Computed values

LC-ωPBE-D3(BJ)/SMD//B3LYP-D4 run on the aqueous cleavage of the Si-N bond of Si(NHSiH3)3-NH2 (a cluster model of silicon nitride) by H2F3⁻, 3 further explicit waters, etchant at 1 mol/L, associative path (remark: this method missed its lab check) finished: relative Gibbs energy of the pre-reactive complex (25 °C, separated reactants as zero) = -2.7 kJ/mol, Gibbs free energy of the first transition state (Si-F bond formation) relative to the separated reactants at 25 °C = 26.6 kJ/mol, relative Gibbs energy of the intermediate adduct (25 °C, separated reactants taken as zero) = -38.0 kJ/mol, ΔG(separated reactants → TS2) for Si–N bond cleavage with transfer of hydrogen at 25 °C = -6.3 kJ/mol, ΔG_PC relative to isolated reactants (T = 25 °C) = -69.8 kJ/mol
PBE0-D3(BJ)//ωB97X-D3(BJ) run on the gas-phase dissociative electron attachment e⁻ + Si(tBu)F2 → SiF2⁻ + tBu (remark: not checked against measurements) finished: thermodynamic threshold energy at 0 K = 1.02 eV